Simulation summary

When the (010) HZO surface (Pc) (film 5.3 angstroms in thickness) is calculated with SevenNet-0 (machine-learned potential), the γ_surf is 0.96 J m-2.